PET-OMAD-S (machine-learned potential) run on Sn2Zn2SeTe3 (R-3m) finished: formation energy = -0.3 eV/atom
DFT (PBEsol) run on LiAg₂TaSe₄ (C2, No. 5) finished: formation energy = -0.4 eV/atom
DFT (PBEsol) run on ZrFeCo (Imma) (remark: doubtful: it relaxed to a cell whose proportions differ from the given one's by over 8%) finished: formation energy = -0.3 eV/atom
optB88-vdW run on La2Zn3Cd5 (C2) (remark: doubtful: it includes the strain energy of another functional's geometry) finished: formation energy = -0.2 eV/atom